Computed values

| Formula | Space group | Case | Theory | Remark | Result |
|---|---|---|---|---|---|
| ZrS2 | P4_2/nmc, no. 137 | - | LDA | doubtful: it includes the strain energy of another functional's geometry | ΔE (vs. Fm-3m phase) -61.73 meV per atom |
| SnCoAs6O18 | P1, no. 1 | - | PBE+U | - | ΔEf -1.61 eV/atom |
| CaC2-type BaC2 | - | - | PET-OMAD-S (machine-learned potential) | doubtful: the cell is unstable against strain in DFT | elastic modulus C11 74.26 GPa; elastic modulus C12 30.76 GPa; elastic modulus C13 12.08 GPa; elastic modulus C33 143.4 GPa; elastic modulus C44 -10.33 GPa |
| Sn2Cu2AgPd3 | Pm, no. 6 | (001)-plane biaxial strain: +0.8% | PBE | - | volume 16.5 Å³ per atom |
| MgZn3O4 | P3m1 | - | r2SCAN | - | volume 11.9 Å³ per atom |
| CrCdSTe | P3m1 | - | r2SCAN | - | computed bandgap energy 0.00 eV |
| Sc2Pb3O5F2 | I4/mmm, no. 139 | - | r2SCAN | - | orientationally averaged effective hole mass (harmonic average) 0.885 m_e |
| TiNbPb2O6 | R3m, no. 160 | - | PBEsol | - | ΔEf -2.27 eV/atom |